DFT results

TaC in P3m1, at 6 GPa
functional: DFT (PBEsol)
relative volume variation: -2.417 %

Zr2PbO3 in P-6m2, hexagonal, under 9 GPa
functional: DFT (PBEsol)
relative volume variation: -7.904 %

TlAlAs2 in P4/mmm, at 4.5 GPa
functional: DFT (PBEsol)
relative volume variation: -7.428 %

Cd2SSe in P3m1, trigonal, under 2 GPa
functional: DFT (PBEsol)
relative volume variation: -3.214 %

HfZr2TiO8 in P-4m2, tetragonal, under 8 GPa
functional: DFT (PBEsol)
relative volume variation: -3.737 %

Sr2HfRuO6 in P4/mmm, at 10 GPa
functional: DFT (PBE)
relative volume variation: -5.193 %

In6P3As2Sb in P-4m2, tetragonal, under 4 GPa
functional: DFT (PBEsol)
relative volume variation: -5.797 %

LuYAl2O6 in P4/mmm, at 16 GPa
functional: DFT (PBEsol)
relative volume variation: -6.213 %

PbZrN2 in P3m1, trigonal, under 3 GPa
functional: PBE+D3(BJ)
relative volume variation: -5.947 %

TlAsGe2N4 in I-4, tetragonal, under 2 GPa
functional: DFT (PBEsol)
relative volume variation: -1.767 %

carbon dioxide (CO2) in P6_222, hexagonal, under 6 GPa
functional: r2SCAN meta-GGA
relative volume variation: -2.179 %

LaNi2Sn2 in I4/mmm, at 4 GPa
functional: r2SCAN meta-GGA
relative volume variation: -3.749 %

InGaAl2N4 in P-42m, tetragonal, under 7.5 GPa
functional: DFT (PBE)
relative volume variation: -4.001 %

scheelite-type NaO4I in I41/a, at 3 GPa
functional: DFT (PBE)
relative volume variation: -8.657 %

lithium zinc thiophosphate (LiZnPS4) in I-4, tetragonal, under 0.5 GPa
functional: DFT (PBE)
relative volume variation: -1.614 %

HfSi4CGe4 in R3m, rhombohedral, under 2.5 GPa
functional: r2SCAN meta-GGA
relative volume variation: -2.861 %

WMoO6 in Imma, orthorhombic, under 4.5 GPa
functional: r2SCAN meta-GGA
relative volume variation: -2.989 %

Sn3S2Se4 in R3, rhombohedral, under 0.5 GPa
functional: PBE+D3(BJ)
relative volume variation: -1.637 %

Nb3P in I-42m, tetragonal, under 10 GPa
functional: DFT (PBEsol)
relative volume variation: -4.330 %

La2MnHfO6 in P4/mmm, tetragonal, under 3 GPa
functional: DFT (PBEsol)
relative volume variation: -1.642 %

NaLiB2O4 in I-4, at 3 GPa
functional: DFT (PBE)
relative volume variation: -1.927 %

LaYGa2O6 in P4/mmm, tetragonal, under 3 GPa
functional: DFT (PBE)
relative volume variation: -1.603 %

hcp iridium in P6_3/mmc, hexagonal, under 10 GPa
functional: r2SCAN meta-GGA
relative volume variation: -2.477 %

Ti6NbN7 in R-3m, rhombohedral, under 6 GPa
functional: DFT (PBE)
relative volume variation: -2.027 %